First-principles data

r²SCAN gives trigonal Bi₂Ag₃SbS₆ (P3̄m1) (remark: doubtful: it includes the strain energy of another functional's geometry) a formation energy of -0.28 eV/atom.